Simulation summary

Calculations on a surface Mo atom (bonded to O and 10 Mo, and to C of the adsorbate; 1.0 Å below the adsorbate-free surface's top heavy atom) beside intact adsorbed MgCp2 on Mo(110)-(2×1) with 0.5 ML of O in threefold hollow sites (surface concentration Γ = 0.89 nm⁻²) with r2SCAN+rVV10 (remark: partly dissociated, with a bond stretched by over 18%) yield a bond length Mo-O of 2.15 Å, a shortest bond length Mo-Mo of 2.56 Å, a longest bond length Mo-Mo of 3.28 Å and a bond length Mo-C (to the adsorbate) of 2.40 Å.